* Al2NP in R3m: PBE0 computed band gap 1.08 eV
* monoclinic Mg2Zn4S2TeSe3 in C2, no. 5: HSE06 computed band gap 2.54 eV
* rhombohedral ordered MgSe0.25Te0.75 in R3m, no. 160, -1.6% isotropic strain within the (0001) plane: r2SCAN computed band gap 2.56 eV
* tetragonal CeCoGe3 in I4mm, no. 107, uniaxial [100] strain of +1%, laterally clamped: r2SCAN-L computed band gap 0.00 eV [experiment: unstrained CeCoGe3 (BaNiSn3 type, I4mm): band gap = 0 eV (a metal, no gap)]
* monoclinic As4Se5 in P21/m, no. 11, at 3 GPa: HSE06+D3(BJ) computed band gap 1.24 eV
* MgZnS2 in Cm: HSEsol computed band gap 3.80 eV
* ZrTaS4 in Cm: HSE06+D3(BJ) computed band gap 0.00 eV
* rhombohedral Cu3TaS3Te in R3m, no. 160: rSCAN computed band gap 1.74 eV
* orthorhombic ordered Sn2.5Ge0.5C2 in Imm2, no. 44: HISS computed band gap 0.00 eV
* orthorhombic MgPtPdGe in Pmmm, no. 47: HSE06 computed band gap 0.00 eV
* anatase TiO2, sheared by +3% between the [100] and [001] axes: GFN1-xTB (tight binding) computed band gap 1.74 eV [experiment: unstrained TiO2 (anatase, I41/amd): band gap = 3.2 eV]
* monoclinic GaAl2BN4 in Pm, no. 6: DD-r2SCANH computed band gap 4.79 eV